Simulation summary

Crystal	Case	Method	DOS near E_F (about ±0.2 eV) [states/eV per atom]	Largest atomic spin magnetic moment [μ_B]	Magnitude of the largest atomic orbital magnetic moment [μ_B]	measured
corundum V2O3	-2% equibiaxial strain in (10-10)	PBEsol+SOC	0.363	0.993	0.011	unstrained V2O3 (R-3c): ordered moment 1.2 μB (for V)